First-principles data

* Nb2Te3(40-1) (No. 12), terminated by Te over Nb, Te and Nb: r2SCAN+rVV10 electron work function 4.34 eV